{"formula": "BaPbTi2O6", "sg": "P4/mmm, No. 123", "case": "-1% (110) biaxial strain", "xc": "DFT-PBE", "strain normal to the (110) plane [%]": 0.658}
{"formula": "BaPdNiAs2", "sg": "I-4m2, No. 119", "case": "-1% (110) biaxial strain", "xc": "DFT-PBEsol", "strain normal to the (110) plane [%]": 1.169}
{"formula": "MgZnO2", "sg": "P-4m2, No. 115", "case": "-0.8% (110) biaxial strain", "xc": "DFT-PBE", "strain normal to the (110) plane [%]": 1.110}
{"formula": "LuBa2Cu3O6", "sg": "P4/mmm, No. 123", "case": "+2% (110) biaxial strain", "xc": "DFT-r2SCAN", "strain normal to the (110) plane [%]": -1.030}